{"formula": "AlLa3MgSe7", "sg": "No. 173", "case": "evaluated at temperature T = 600 K", "xc": "r2SCAN+rVV10", "phonon thermal conductivity [W/m-K]": 0.83, "lattice thermal conductivity κ_pure of isotopically pure material [W/m-K]": 0.83, "phonon thermal conductivity for a grain size of 100 nm [W/m-K]": 0.70, "thermal diffusivity due to phonons [mm²/s]": 0.52, "volumetric heat capacity at constant volume [MJ/(m³ K)]": 1.58, "heat-capacity-weighted anharmonic linewidth-to-frequency ratio in percent": 3.9}
{"formula": "Bi2Sn2Te5", "sg": "P-3m1", "xc": "r2SCAN+rVV10", "root-mean-square displacement of Bi along one axis at 298 K [angstrom]": 0.121, "root-mean-square displacement of Sn along one axis at 298 K [angstrom]": 0.122, "root-mean-square displacement of Te along one axis at 298 K [angstrom]": 0.104}
{"formula": "Sb3AsTe6", "sg": "P21/m", "xc": "r2SCAN with spin–orbit coupling", "remark": "The undoped crystal's own electrons and holes change the coefficient by 10 μV/K or more up to 10¹⁹ per cm³ at 300 K, up to 10²⁰ at 600 K and up to 10²⁰ at 900 K, and the second set's often at heavier doping and lower temperature too. Those values, of which some even have their sign reversed, hang on the gap, and on giving electrons and holes the same relaxation time. r2SCAN usually makes a gap too narrow. HSE06 gives these bands a gap of 0.28 eV", "undoped conductivity σ divided by scattering time τ at 300 K [×10¹⁸ per Ω m s]": 0.25, "undoped conductivity σ divided by scattering time τ at 600 K [×10¹⁸ per Ω m s]": 1.8, "undoped conductivity σ divided by scattering time τ at 900 K [×10¹⁸ per Ω m s]": 3.9}
{"formula": "Ni2OTi4", "sg": "No. 227", "case": "O 1s level, reference: IrO2, in space group 136", "xc": "DFT (r2SCAN)", "binding energy relative to the Fermi level [eV]": 531.99, "core-level shift [eV]": 1.99, "initial-state contribution to the binding energy shift [eV]": 1.39, "final-state relaxation component of ΔBE [eV]": 0.60}
{"formula": "Zn2GeSiN4", "sg": "I-4", "case": "at 600 K", "xc": "DFT (r2SCAN)", "phonon thermal conductivity along the a axis [W/m-K]": 22, "lattice thermal conductivity along the b axis [W/m-K]": 22, "phonon thermal conductivity parallel to c [W/m-K]": 24}
{"formula": "C4Na2O8Sn", "sg": "No. 15", "xc": "DFT (r2SCAN)", "remark": "without LO-TO splitting", "highest optical phonon frequency at Γ [cm^-1]": 1677}
{"formula": "La4O12Ti3", "sg": "No. 148", "case": "electrons in the conduction band", "xc": "HSE06 with spin–orbit coupling", "Seebeck coefficient S at T = 600 K and doping concentration 1e+18 cm⁻³ [uV/K]": -818, "Seebeck coefficient S at T = 600 K and doping concentration 1e+19 cm⁻³ [uV/K]": -620, "Seebeck coefficient S at T = 600 K and doping concentration 1e+20 cm⁻³ [uV/K]": -422, "Seebeck coefficient S at T = 600 K and doping concentration 1e+21 cm⁻³ [uV/K]": -229}
{"formula": "anti-K2NiF4-type Br2K4O", "case": "holes", "xc": "r2SCAN with spin–orbit coupling", "Seebeck coefficient S at T = 300 K and doping concentration 1e+18 cm⁻³ [uV/K]": 716, "Seebeck coefficient S at T = 300 K and doping concentration 1e+19 cm⁻³ [uV/K]": 517, "Seebeck coefficient S at T = 300 K and doping concentration 1e+20 cm⁻³ [uV/K]": 320, "Seebeck coefficient S at T = 300 K and doping concentration 1e+21 cm⁻³ [uV/K]": 131}
{"formula": "F6Hg3Se2V", "sg": "No. 12", "xc": "r2SCAN+U+rVV10", "remark": "has imaginary modes; without LO-TO splitting", "highest optical phonon frequency at Γ [cm^-1]": 596}
{"formula": "BiO3Rb3", "sg": "No. 198", "case": "evaluated at temperature T = 300 K", "xc": "DFT (r2SCAN)", "frequency below which phonons contribute 50% of κL [cm^-1]": 22, "frequency below which phonons contribute 90% of κL [cm^-1]": 52}
{"formula": "NiCo3O8", "sg": "R-3m", "xc": "r2SCAN+U+rVV10", "isochoric specific heat capacity (298 K) [J/g·K]": 0.544}
{"formula": "GeSi3O8", "sg": "P3221", "case": "Ge 3d5/2 core level", "xc": "hybrid DFT (HSE06)", "binding energy below the valence band edge [eV]": 28.59}
{"formula": "AgCs2F4", "sg": "No. 64", "xc": "DFT (r2SCAN)", "mean vibrational wavenumber of the Cs sublattice [cm^-1]": 63, "mean vibrational wavenumber of the Ag sublattice [cm^-1]": 151, "mean vibrational wavenumber of the F sublattice [cm^-1]": 205}
{"formula": "Ba2KO15P5", "sg": "No. 7", "xc": "DFT (r2SCAN)", "remark": "signs depend on the cell's orientation", "r11 (electronic contribution) [pm/V]": -0.26, "r13 (electronic contribution) [pm/V]": -0.19, "r23 (electronic contribution) [pm/V]": -0.14, "r53 (electronic contribution) [pm/V]": 0.06, "r33 (electronic contribution) [pm/V]": 0.45, "r42 (electronic contribution) [pm/V]": -0.14}
{"formula": "MoS2Se4V2", "sg": "No. 156", "xc": "r2SCAN+U+rVV10 and PBEsol+U", "remark": "has imaginary modes", "high-frequency relative permittivity": 17.0, "refractive index": 4.12, "birefringence": 2.130, "electronic zero-frequency reflectivity R(0)": 0.372, "clamped-ion polarisability [Å³ per formula unit]": 36.8, "highest infrared-active longitudinal optical mode frequency [cm^-1]": 454}
{"formula": "BiPSr2Zn", "sg": "No. 11", "case": "electrons in the conduction band", "xc": "r2SCAN with spin–orbit coupling", "remark": "The undoped crystal's own electrons and holes change the coefficient by 10 μV/K or more up to 10¹⁹ per cm³ at 600 K and up to 10¹⁹ at 900 K, and the second set's often at heavier doping and lower temperature too. Those values, of which some even have their sign reversed, hang on the gap, and on giving electrons and holes the same relaxation time. r2SCAN usually makes a gap too narrow. HSE06 gives these bands a gap of 0.68 eV", "peak thermoelectric power factor per relaxation time at 300 K [×10¹⁰ W/(m K² s)]": 13, "peak thermoelectric power factor per relaxation time at 600 K [×10¹⁰ W/(m K² s)]": 30, "peak thermoelectric power factor per relaxation time at 900 K [×10¹⁰ W/(m K² s)]": 45}
{"formula": "Ba2Y2O5", "sg": "C2/m", "xc": "DFT (r2SCAN)", "conduction-band Fröhlich electron–phonon coupling constant": 2.55, "Eb (electron polaron) [meV]": 157, "polaron-renormalized electron effective mass [m_e]": 1.2, "Fröhlich polaron coupling constant for holes": 4.20, "polaron binding energy for holes [meV]": 265, "effective LO phonon energy ħω_LO [meV]": 59}
{"formula": "ZrSnF6", "sg": "P2/c", "case": "electrons", "xc": "HSE06 with spin–orbit coupling", "Seebeck coefficient S at T = 300 K and doping concentration 1e+18 cm⁻³ [uV/K]": -572, "Seebeck coefficient S at T = 300 K and doping concentration 1e+19 cm⁻³ [uV/K]": -375, "Seebeck coefficient S at T = 300 K and doping concentration 1e+20 cm⁻³ [uV/K]": -191, "Seebeck coefficient S at T = 300 K and doping concentration 1e+21 cm⁻³ [uV/K]": -67}
{"formula": "ordered MgTe0.8S0.2", "sg": "No. 119", "case": "electrons in the conduction band", "xc": "r2SCAN with spin–orbit coupling", "Seebeck coefficient S at T = 600 K and doping concentration 1e+18 cm⁻³ [uV/K]": -431, "Seebeck coefficient S at T = 600 K and doping concentration 1e+19 cm⁻³ [uV/K]": -241, "Seebeck coefficient S at T = 600 K and doping concentration 1e+20 cm⁻³ [uV/K]": -96}
{"formula": "Zn3MnS4", "sg": "P3m1", "xc": "r2SCAN and HSE06", "static relative permittivity": 8.1}
{"formula": "Cl2Tl", "sg": "No. 88", "xc": "r2SCAN+rVV10", "mean vibrational wavenumber of the Tl sublattice [cm^-1]": 60, "mean vibrational wavenumber of the Cl sublattice [cm^-1]": 142}
{"formula": "MgCdTe2", "sg": "Pm", "xc": "r2SCAN+rVV10 and r2SCAN", "elastic stiffness C44 [GPa]": 9.0, "elastic stiffness C55 [GPa]": 7.4, "elastic stiffness C66 [GPa]": 10.5, "elastic stiffness C15 [GPa]": 3.2, "elastic stiffness C25 [GPa]": -3.6, "elastic stiffness C35 [GPa]": -0.2}
{"formula": "B3C2Gd2", "sg": "No. 65", "xc": "DFT (PBEsol)", "room-temperature resistivity [μΩ cm]": 33.0}
{"formula": "Ni4Sb4Ti3", "sg": "No. 121", "xc": "HSE06 with spin–orbit coupling", "undoped Seebeck coefficient at 600 K [uV/K]": -17, "undoped Seebeck coefficient at 900 K [uV/K]": -60}